Calculated properties

HISS predicts that indium substituting for hafnium near the interface of amorphous HfO2 on amorphous InGa3Zn2O8 (at a depth of 5.7 Å in amorphous HfO2 from interface 2, 7-fold coordinated by O) (remark: one site in one model; a metastable level in HSE06; the glass itself may hold the carrier; includes a wider rearrangement of the stack; the same calculation in HSE06 missed its lab check) has a (0/-1) charge transition level above the VBM of amorphous InGa3Zn2O8 of 0.82 eV.
LAK on r2SCAN geometries gives Cd-doped GaSb (F-43m, 6.25% of Ga sites substituted, 1.1×10²¹ cm⁻³) (ordered neutral dopants, r2SCAN+rVV10 lattice parameters of the pristine host, spin-orbit coupling neglected) (remark: not checked against measurements) a v_doped/v_undoped (band velocity at the Fermi surface, supercell folding corrected) of 0.98, a band-unfolding weight on the Fermi surface of 82 %, a Cd-derived fraction of the band at the Fermi level E_F of 4.1 % and a percentage contribution of the replaced atom to the undoped band at the Fermi level of 1.5 %.
rev-vdW-DF2 gives Ru_5/m-HfO2(-111) with 2.3 terminal OH/nm² and 2.3 bridging OH/nm² (minimum-energy configuration found, non-reacted with the surface) (remark: the same calculation in r2SCAN+rVV10 missed its lab check; the intact adatom is only metastable; rests on an intact structure that is metastable against reacting with the surface) a binding energy per atom relative to isolated adatoms (positive = bound) of 1.66 eV and a detachment energy of one atom to an isolated adatom of 2.75 eV.
harmonic transition-state theory on RPBE//rev-vdW-DF2 gives chd* → cyclo[CH2CHCHCHCHCH]* + H* over molybdenum (110) precovered with 1.7 C6H6 adsorbates per nm² (1.75 nm² cell, chd: 1,3-cyclohexadiene) (remark: any barrier to entering the layer is left out; may be too fast, as any rise to the separated fragments isn't counted) a log10 of the probability of reaction per impinging gas molecule at 300 °C, provided the layer does not block it of -1.6.
HSE06 (partly with r2SCAN force constants) + T-matrix and Boltzmann transport gives interstitial Ru in diamond cubic Si (Fd-3m) (neutral, 2 unpaired electrons, 1e20 defects/cm³) (remark: the same calculation in r2SCAN missed its lab check; leaves out scattering by the defect's spin or reorientation; from a small supercell, whose images affect the defect strongly) a lattice thermal conductivity κ_L at room temperature with the defect modeled as a massless force-constant perturbation of 137 W/(m K).
r2SCAN+rVV10 predicts that anatase TiO2 with boron replacing 3 of the titanium atoms and 1 boron interstitial in every 12 formula units (most stable of the configurations tested, unstressed) (remark: this method missed its lab check; the rutile cell is partly reconstructed; the rutile cell can't hold a distortion that may lower it; these methods wrongly put other TiO2 phases below rutile) has a total energy referenced to the rutile polymorph of 58.1 meV per formula unit.
r2SCAN+rVV10 gives the reaction HCl(g) → Cl* + H* (dissociative adsorption; Cl goes to the Al rest atom and H to the Al adatom) at an adatom and the nearest rest atom (bare Al and bare Al) on clean Al-adatom AlN(0001)-(2×2) surface (surface cell area 1.00 nm²) a ZPE correction to the reaction energy, separated reactants → product of 0.07 eV.
r2SCAN ΔSCF on r2SCAN+rVV10 geometries gives an N atom (in C12H29N3Ta; bonded to C and Ta) of the adsorbed product of the step O-H* + Ta(NtBu)(NEt2)3 → O-Ta(NtBu)(NEt2)2* + HNEt2 on hydroxylated alpha-phase Al2O3 (0001) with 15.3 × 10¹⁴ bridging OH groups per cm² (adsorbate coverage of 0.73 per nm²) (remark: not checked against measurements; the product may have lower forms) a core-level N 1s binding-energy shift (relative to N bonded to C and Ta in gaseous Ta(NtBu)(NEt2)3) of -1.24 eV, an initial-state part of the N 1s shift (relative to N bonded to C and Ta in gaseous Ta(NtBu)(NEt2)3) of -0.50 eV and a final-state (screening) part of the N 1s shift (relative to N bonded to C and Ta in gaseous Ta(NtBu)(NEt2)3) of -0.74 eV.